{"compound": "Pb2LuAl3O8", "space_group": "Pn-3m", "method": "r²SCAN shifted to the HSE06 gap + SOC", "refractive index at long wavelengths": 1.93, "electronic permittivity": 3.73, "refractive index at 589 nm": 1.98, "Abbe number": 24, "onset of direct absorption at 1 per μm [eV]": 4.09, "calculated onset above band gap [eV]": 0.54}
{"compound": "MgFe₂I₈", "space_group": "#12", "method": "r²SCAN+U+rVV10 shifted to the HSE06 gap", "refractive index at long wavelengths": 2.24, "electronic permittivity": 5.00, "refractive index at 589 nm": 2.78, "birefringence at long wavelengths": 0.182, "birefringence at 589 nm": 0.617, "onset of direct absorption at 1 per μm [eV]": 2.15}
{"compound": "Rb₃ScCr₂Se₆", "space_group": "#12", "method": "r²SCAN+rVV10 shifted to the HSE06 gap", "refractive index at long wavelengths": 2.59, "electronic permittivity": 6.69, "refractive index at 589 nm": 3.12, "birefringence at long wavelengths": 0.246, "birefringence at 589 nm": 0.638, "onset of direct absorption at 1 per μm [eV]": 2.18}
{"compound": "HfGeTe₄", "space_group": "#36", "method": "r²SCAN+rVV10 shifted to the HSE06 gap", "refractive index at long wavelengths": 3.65, "electronic permittivity": 13.3, "refractive index at 589 nm": 4.28, "birefringence at long wavelengths": 0.589, "birefringence at 589 nm": 0.921, "onset of direct absorption at 1 per μm [eV]": 1.16}
{"compound": "leningradite PbCu₃V₂O₈Cl₂", "experiment": "refractive index = 2.35 (leningradite, single crystal, at 589 nm, greatest principal value)", "method": "r²SCAN shifted to the HSE06 gap", "refractive index at long wavelengths": 2.16, "electronic permittivity": 4.67, "refractive index at 589 nm": 2.25, "birefringence at long wavelengths": 0.081, "birefringence at 589 nm": 0.091, "Abbe number": 14}
{"compound": "ErScO₂Se", "space_group": "#11", "method": "r²SCAN shifted to the HSE06 gap", "refractive index at long wavelengths": 2.28, "electronic permittivity": 5.22, "refractive index at 589 nm": 2.38, "birefringence at long wavelengths": 0.144, "birefringence at 589 nm": 0.178, "Abbe number": 18}
{"compound": "rhombohedral sodium hexafluoroarsenate(V)", "method": "r²SCAN shifted to the HSE06 gap", "refractive index at long wavelengths": 1.37, "electronic permittivity": 1.87, "refractive index at 589 nm": 1.37, "birefringence at long wavelengths": 0.000, "birefringence at 589 nm": 0.000, "Abbe number": 110}
{"compound": "C4H10CaN2O10", "space_group": "C2/c", "method": "r²SCAN+rVV10 shifted to the HSE06 gap", "refractive index at long wavelengths": 1.59, "electronic permittivity": 2.54, "refractive index at 589 nm": 1.61, "birefringence at long wavelengths": 0.136, "birefringence at 589 nm": 0.144, "Abbe number": 53}